Computed values

[PBEsol+DMFT] GaPtCoMn, slab model of the (110) surface, about 8 Å thick, with Ir for the outermost Co: largest screened d-shell local moment in the paramagnetic phase = 3.921 Bohr magnetons, maximum short-time (τ = 0) d-shell moment = 4.024 Bohr magnetons
[PBEsol+DMFT] (001)-oriented NbK2Cl2Br4 surface (space group C2/m), 11.8 Å film: largest screened d-shell local moment in the paramagnetic phase = 0.932 Bohr magnetons, maximum short-time (τ = 0) d-shell moment = 1.638 Bohr magnetons
[PBEsol+DMFT] Ga2Co2Ir2FeMn (space group P-4m2): largest screened d-shell local moment in the paramagnetic phase = 3.506 Bohr magnetons, maximum short-time (τ = 0) d-shell moment = 3.684 Bohr magnetons
[PBEsol+DMFT] SnMnCa2Se4 (space group P2/m), neutral vacant Se site (Va_Se) (next to 3 Ca, 2 Mn and 1 Sn), 32-atom cell: largest screened d-shell local moment in the paramagnetic phase = 4.880 Bohr magnetons, maximum short-time (τ = 0) d-shell moment = 4.893 Bohr magnetons
[PBEsol+DMFT] Ti3Sc5N8 (space group R-3m), In incorporated on the Sc sublattice (In_Sc) (site 1 of 3), 10% In: largest screened d-shell local moment in the paramagnetic phase = 0.069 Bohr magnetons, maximum short-time (τ = 0) d-shell moment = 1.374 Bohr magnetons
[PBEsol+DMFT] MnBiS2Br (space group C2/m), neutral Mn vacancy (next to 4 Br and 2 S), 30-atom cell (remark: not the ground state): largest screened d-shell local moment in the paramagnetic phase = 4.764 Bohr magnetons, maximum short-time (τ = 0) d-shell moment = 4.790 Bohr magnetons
[PBEsol+DMFT] SnFe10Si (space group C2/m): largest screened d-shell local moment in the paramagnetic phase = 2.183 Bohr magnetons, maximum short-time (τ = 0) d-shell moment = 2.521 Bohr magnetons
[PBEsol+DMFT] NiCN2 (space group Cmcm), neutral Ni vacancy, 32-atom cell: largest screened d-shell local moment in the paramagnetic phase = 1.427 Bohr magnetons, maximum short-time (τ = 0) d-shell moment = 1.661 Bohr magnetons
[PBEsol+DMFT] MnFe2F8 (space group I-42m) (remark: not the ground state): largest screened d-shell local moment in the paramagnetic phase = 4.910 Bohr magnetons, maximum short-time (τ = 0) d-shell moment = 4.919 Bohr magnetons
[PBEsol+DMFT] L12 TiAl3 (space group Pm-3m), Mg substituting for Ti, 1 in 8: largest screened d-shell local moment in the paramagnetic phase = 0.181 Bohr magnetons, maximum short-time (τ = 0) d-shell moment = 1.668 Bohr magnetons
[PBEsol+DMFT] B2 FeSi, Mo incorporated on the Fe sublattice (Mo_Fe), 1 in 16: largest screened d-shell local moment in the paramagnetic phase = 0.057 Bohr magnetons, maximum short-time (τ = 0) d-shell moment = 1.598 Bohr magnetons
[PBEsol+DMFT] Mn6CN2 (space group P-31m): largest screened d-shell local moment in the paramagnetic phase = 2.244 Bohr magnetons, maximum short-time (τ = 0) d-shell moment = 2.844 Bohr magnetons